DFT results

scalar-relativistic ωB97M-V run on aluminum–vanadium neutral-atom pair in isolation, lowest electronic state found, head-on collision, vs. center-of-mass energy (remark: not checked against measurements) finished: r_min at 1 eV = 1.881 Å, r_min at 3 eV = 1.721 Å, r_min at 10 eV = 1.442 Å, r_min at 30 eV = 1.178 Å, r_min at 100 eV = 0.914 Å, r_min at 300 eV = 0.653 Å
scalar-relativistic Hartree-Fock run on an isolated pair of neutral Si and In atoms, lowest electronic state found, head-on collision, by centre-of-mass energy (remark: not checked against measurements) finished: r_min at 1000 eV = 0.545 Å, r_min at 3000 eV = 0.3695 Å
scalar-relativistic LDA run on an isolated pair of neutral O and Cd atoms, lowest electronic state found, head-on collision, by centre-of-mass energy (remark: not checked against measurements) finished: r_min at 1000 eV = 0.4585 Å, r_min at 3000 eV = 0.2969 Å
scalar-relativistic PBE0 run on boron–thallium neutral-atom pair in isolation, lowest electronic state found, head-on collision, vs. center-of-mass energy (remark: not checked against measurements) finished: r_min at 300 eV = 0.648 Å, r_min at 1000 eV = 0.4345 Å, r_min at 3000 eV = 0.2836 Å
scalar-relativistic MP2 run on an isolated pair of neutral As and Bi atoms, lowest electronic state found, head-on collision, by centre-of-mass energy (remark: not checked against measurements; lacks spin-orbit coupling, which matters here) finished: r_min at 1 eV = 1.907 Å, r_min at 3 eV = 1.836 Å, r_min at 10 eV = 1.678 Å, r_min at 30 eV = 1.465 Å, r_min at 100 eV = 1.191 Å
scalar-relativistic MP2 run on scandium–osmium neutral-atom pair in isolation, lowest electronic state found, head-on collision, vs. center-of-mass energy (remark: not checked against measurements; lacks spin-orbit coupling, which matters here; far from CCSD(T), as second order isn't enough) finished: r_min at 1 eV = 1.527 Å, r_min at 3 eV = 1.490 Å, r_min at 10 eV = 1.398 Å, r_min at 30 eV = 1.256 Å
scalar-relativistic Hartree-Fock run on silver–tellurium neutral-atom pair in isolation, lowest electronic state found, head-on collision, vs. center-of-mass energy (remark: not checked against measurements) finished: r_min at 1 eV = 2.142 Å, r_min at 3 eV = 1.999 Å, r_min at 10 eV = 1.766 Å, r_min at 30 eV = 1.515 Å, r_min at 100 eV = 1.236 Å, r_min at 300 eV = 0.989 Å
scalar-relativistic LDA run on bromine–krypton neutral-atom pair in isolation, lowest electronic state found, head-on collision, vs. center-of-mass energy (remark: not checked against measurements) finished: r_min at 1 eV = 2.257 Å, r_min at 3 eV = 2.045 Å, r_min at 10 eV = 1.749 Å, r_min at 30 eV = 1.443 Å, r_min at 100 eV = 1.130 Å, r_min at 300 eV = 0.856 Å
scalar-relativistic r2SCAN run on beryllium–magnesium neutral-atom pair in isolation, lowest electronic state found, head-on collision, vs. center-of-mass energy (remark: not checked against measurements) finished: r_min at 1000 eV = 0.2193 Å, r_min at 3000 eV = 0.117 Å
scalar-relativistic PBE0 run on sulfur–bismuth neutral-atom pair in isolation, lowest electronic state found, head-on collision, vs. center-of-mass energy (remark: not checked against measurements) finished: r_min at 300 eV = 0.863 Å, r_min at 1000 eV = 0.619 Å, r_min at 3000 eV = 0.4301 Å
scalar-relativistic MP2 run on oxygen–vanadium neutral-atom pair in isolation, lowest electronic state found, head-on collision, vs. center-of-mass energy (remark: not checked against measurements) finished: r_min at 1 eV = 1.178 Å, r_min at 3 eV = 1.145 Å, r_min at 10 eV = 1.058 Å, r_min at 30 eV = 0.915 Å, r_min at 100 eV = 0.725 Å, r_min at 300 eV = 0.554 Å
scalar-relativistic CCSD(T) run on vanadium–niobium neutral-atom pair in isolation, lowest electronic state found, head-on collision, vs. center-of-mass energy (remark: not checked against measurements) finished: r_min at 3000 eV = 0.4005 Å
scalar-relativistic ωB97M-V run on zinc–iodine neutral-atom pair in isolation, lowest electronic state found, head-on collision, vs. center-of-mass energy (remark: not checked against measurements) finished: r_min at 1000 eV = 0.645 Å, r_min at 3000 eV = 0.4604 Å
scalar-relativistic PBE0 run on iron–silver neutral-atom pair in isolation, lowest electronic state found, head-on collision, vs. center-of-mass energy (remark: not checked against measurements) finished: r_min at 1000 eV = 0.605 Å, r_min at 3000 eV = 0.4298 Å
scalar-relativistic Hartree-Fock run on hydrogen–germanium neutral-atom pair in isolation, lowest electronic state found, head-on collision, vs. center-of-mass energy (remark: not checked against measurements) finished: r_min at 1000 eV = 0.1648 Å, r_min at 3000 eV = 0.0843 Å
scalar-relativistic LDA run on an isolated pair of neutral Ti and Xe atoms, lowest electronic state found, head-on collision, by centre-of-mass energy (remark: not checked against measurements) finished: r_min at 1000 eV = 0.613 Å, r_min at 3000 eV = 0.4294 Å
scalar-relativistic ωB97M-V run on rubidium–rhodium neutral-atom pair in isolation, lowest electronic state found, head-on collision, vs. center-of-mass energy (remark: not checked against measurements) finished: r_min at 1 eV = 1.885 Å, r_min at 3 eV = 1.777 Å, r_min at 10 eV = 1.596 Å, r_min at 30 eV = 1.386 Å, r_min at 100 eV = 1.131 Å, r_min at 300 eV = 0.905 Å
scalar-relativistic r2SCAN run on lithium–strontium neutral-atom pair in isolation, lowest electronic state found, head-on collision, vs. center-of-mass energy (remark: not checked against measurements) finished: r_min at 1 eV = 2.299 Å, r_min at 3 eV = 1.825 Å, r_min at 10 eV = 1.368 Å, r_min at 30 eV = 1.052 Å, r_min at 100 eV = 0.728 Å, r_min at 300 eV = 0.4988 Å
scalar-relativistic PBE0 run on an isolated pair of neutral Ca and Ga atoms, lowest electronic state found, head-on collision, by centre-of-mass energy (remark: not checked against measurements) finished: r_min at 1000 eV = 0.521 Å, r_min at 3000 eV = 0.3527 Å
scalar-relativistic LDA run on an isolated pair of neutral Cl and Hf atoms, lowest electronic state found, head-on collision, by centre-of-mass energy (remark: not checked against measurements; lacks spin-orbit coupling, which matters here) finished: r_min at 1 eV = 1.676 Å, r_min at 3 eV = 1.627 Å, r_min at 10 eV = 1.503 Å, r_min at 30 eV = 1.314 Å, r_min at 100 eV = 1.051 Å
scalar-relativistic r2SCAN run on an isolated pair of neutral Sn and Xe atoms, lowest electronic state found, head-on collision, by centre-of-mass energy (remark: not checked against measurements) finished: r_min at 1 eV = 2.525 Å, r_min at 3 eV = 2.271 Å, r_min at 10 eV = 1.948 Å, r_min at 30 eV = 1.633 Å, r_min at 100 eV = 1.288 Å, r_min at 300 eV = 1.013 Å
scalar-relativistic CCSD(T) run on aluminum–zirconium neutral-atom pair in isolation, lowest electronic state found, head-on collision, vs. center-of-mass energy (remark: not checked against measurements) finished: r_min at 30 eV = 1.309 Å, r_min at 100 eV = 1.017 Å, r_min at 300 eV = 0.737 Å, r_min at 1000 eV = 0.509 Å, r_min at 3000 eV = 0.3344 Å
scalar-relativistic Hartree-Fock run on beryllium–barium neutral-atom pair in isolation, lowest electronic state found, head-on collision, vs. center-of-mass energy (remark: not checked against measurements) finished: r_min at 1 eV = 2.478 Å, r_min at 3 eV = 1.970 Å, r_min at 10 eV = 1.526 Å, r_min at 30 eV = 1.206 Å, r_min at 100 eV = 0.869 Å, r_min at 300 eV = 0.609 Å
scalar-relativistic CCSD(T) run on niobium–xenon neutral-atom pair in isolation, lowest electronic state found, head-on collision, vs. center-of-mass energy (remark: not checked against measurements) finished: r_min at 1000 eV = 0.711 Å, r_min at 3000 eV = 0.508 Å
scalar-relativistic Hartree-Fock run on aluminum–manganese neutral-atom pair in isolation, lowest electronic state found, head-on collision, vs. center-of-mass energy (remark: not checked against measurements) finished: r_min at 3 eV = 1.933 Å, r_min at 10 eV = 1.530 Å, r_min at 30 eV = 1.200 Å, r_min at 100 eV = 0.911 Å, r_min at 300 eV = 0.664 Å, r_min at 1000 eV = 0.436 Å
scalar-relativistic LDA run on an isolated pair of neutral Br and Nb atoms, lowest electronic state found, head-on collision, by centre-of-mass energy (remark: not checked against measurements) finished: r_min at 1 eV = 1.798 Å, r_min at 3 eV = 1.736 Å, r_min at 10 eV = 1.598 Å, r_min at 30 eV = 1.401 Å, r_min at 100 eV = 1.134 Å, r_min at 300 eV = 0.877 Å
scalar-relativistic r2SCAN run on germanium–antimony neutral-atom pair in isolation, lowest electronic state found, head-on collision, vs. center-of-mass energy (remark: not checked against measurements) finished: r_min at 1 eV = 1.864 Å, r_min at 3 eV = 1.783 Å, r_min at 10 eV = 1.616 Å, r_min at 30 eV = 1.396 Å, r_min at 100 eV = 1.125 Å, r_min at 300 eV = 0.895 Å
scalar-relativistic r2SCAN run on an isolated pair of neutral Sc and Sr atoms, lowest electronic state found, head-on collision, by centre-of-mass energy (remark: not checked against measurements) finished: r_min at 1 eV = 2.294 Å, r_min at 3 eV = 1.999 Å, r_min at 10 eV = 1.677 Å, r_min at 30 eV = 1.388 Å, r_min at 100 eV = 1.074 Å, r_min at 300 eV = 0.815 Å
scalar-relativistic MP2 run on sulfur–argon neutral-atom pair in isolation, lowest electronic state found, head-on collision, vs. center-of-mass energy (remark: not checked against measurements; less sure, as one determinant describes the pair poorly) finished: r_min at 3000 eV = 0.2779 Å
scalar-relativistic r2SCAN run on an isolated pair of neutral Ar and Sn atoms, lowest electronic state found, head-on collision, by centre-of-mass energy (remark: not checked against measurements) finished: r_min at 1000 eV = 0.592 Å, r_min at 3000 eV = 0.3992 Å
scalar-relativistic CCSD(T) run on rubidium–tellurium neutral-atom pair in isolation, lowest electronic state found, head-on collision, vs. center-of-mass energy (remark: not checked against measurements) finished: r_min at 1 eV = 2.317 Å, r_min at 3 eV = 2.167 Å, r_min at 10 eV = 1.889 Å, r_min at 30 eV = 1.576 Å, r_min at 100 eV = 1.241 Å, r_min at 300 eV = 0.952 Å
scalar-relativistic PBE0 run on boron–phosphorus neutral-atom pair in isolation, lowest electronic state found, head-on collision, vs. center-of-mass energy (remark: not checked against measurements) finished: r_min at 1000 eV = 0.2758 Å, r_min at 3000 eV = 0.1505 Å